rhombohedral AsGaInP (space group R3m, rhombohedral) by GFN1-xTB (tight binding) → volume per atom 24 A^3/atom
trigonal Ga$_6$In$_2$Se$_7$Te (space group P3m1, trigonal) by r2SCAN+rVV10 → m$_h$* (harmonic average over directions) 0.223 m₀
HfNbO₄ (space group Pc, No. 7) by DFT (PBE) → volume per atom 11 A^3/atom
tetragonal MoN$_2$V (space group P4/mmm, tetragonal), keeping the NbVN$_2$ lattice by r2SCAN meta-GGA (remark: doubtful) → magnetization M 0.1 μB/atom